Simulation summary

HSEsol run on Lu2Y2La2O9 (P3m1), under uniaxial strain of +2.4% in the [0001] direction, other dimensions fixed finished: calculated direct band gap = 5.243 eV
PET-OMAD-S (machine-learned potential) run on GaIn3Sb2P2 (Cmm2) (remark: without LO-TO splitting) finished: highest Γ-point phonon frequency = 294 cm^-1
GFN1-xTB (tight binding) run on hcp titanium, under uniaxial strain of +1.5% in the [11-20] direction finished: ΔE vs. the undeformed cell = 2.446 meV per atom, stress along the uniaxial loading direction (positive for tension) = 2.375 GPa
PBEsol run on silicon carbide (SiC) (P3m1) finished: lattice parameter a = 3.082 Å, lattice constant c = 7.833 Å, ρ = 3.101 g/cm³, average distance from each atom to its closest neighbor = 1.796 Å; vs observed: SiC (4H, P63mc): density 3.22 g/cm³ (298 K, from lattice parameters)
PBE run on ZnPbTe2 (R-3m) finished: near-Fermi-level density of states (DOS, window half-width ≈ 0.2 eV) = 0.173 states/eV per atom, Fermi velocity averaged over the Fermi surface = 5.547 10⁵ m/s
PET-OMat-S (machine-learned potential) run on AlNbC2 (P4/mmm) finished: incompressibility = 242 GPa
PBE run on Sn2SSe (R-3m), biaxial ε∥ = -1%, (11-20) plane finished: ΔE vs. the undeformed cell = 1.736 meV per atom, average in-plane stress (σxx + σyy)/2 (tensile > 0) = -1.031 GPa
MACE-MPA-0 (machine-learned potential) run on NaLiTa2O6 (R3) finished: C44 = 65.40 GPa, Poisson's ratio (Hill) = 0.222, isotropic aggregate VP = 5.348 km s⁻¹, vt (polycrystal) = 3.198 km s⁻¹, θD^el = 463.8 K
LDA run on Cu6PtIr (P-6m2) finished: near-Fermi-level density of states (DOS, window half-width ≈ 0.2 eV) = 0.618 states/eV per atom
r2SCAN run on VSc5N6 (P-3m1) finished: near-Fermi-level density of states (DOS, window half-width ≈ 0.4 eV) = 0.186 states/eV per atom
LAK run on Cs3PtO2 (P42/mnm) (remark: doubtful: it includes the strain energy of another functional's geometry) finished: formation enthalpy = -1.18 eV atom⁻¹
HSE06@PBE run on zinc-blende gallium phosphide, strained +1.5% in shear between [110] and [001] finished: calculated direct band gap = 2.732 eV; vs observed: unstrained GaP (zincblende, F-43m): smallest direct gap 2.78 eV (300 K, at zone centre)
PBEsol run on 4H-BaRuO3 (P63/mmc) (remark: doubtful) finished: near-Fermi-level density of states (DOS, window half-width ≈ 0.4 eV) = 0.598 states/eV per atom
RPBE run on Al6NbTa (P4/mmm), (001)-plane biaxial strain: +1%, cell clamped out of plane finished: near-Fermi-level density of states (DOS, window half-width ≈ 0.2 eV) = 0.135 states/eV per atom
PBE run on PtOTe (P3m1) finished: C44 = 10.06 GPa, Poisson's ratio (Hill) = 0.402, isotropic aggregate VP = 3.263 km s⁻¹, vt (polycrystal) = 1.321 km s⁻¹, θD^el = 172.1 K
PBEsol run on Sn2Ni3Ag2 (Cm), biaxial ε∥ = -1.5%, (010) plane finished: lattice parameter a = 11.77 Å, lattice parameter b = 4.085 Å, lattice constant c = 5.075 Å, ρ = 9.305 g/cm³, average distance from each atom to its closest neighbor = 2.488 Å, minimum first-shell distance around Ag = 2.584 Å